First-principles data

At the DFT-LDA level, a sheet of Bi2Sb2SeTe5 (Pm) (2 layers) shows a CBM depth below vacuum of 4.75 eV.